compound  case  theory  remark  first transition-state free energy referenced to the reactants at infinite separation (silicon–oxygen bond formation, 25 °C) [kJ mol⁻¹]
aq. HO<sub>2</sub>⁻ oxidation of Si(OH)<sub>2</sub>F-GeH<sub>3</sub> (Si-Ge bond, cluster model for SiGe)  1 M etchant, +3 explicit H2O, multi-step oxidation  ωB97M-V/SMD//B3LYP-D4  this method missed its lab check; the vibrations don't confirm a saddle  12.8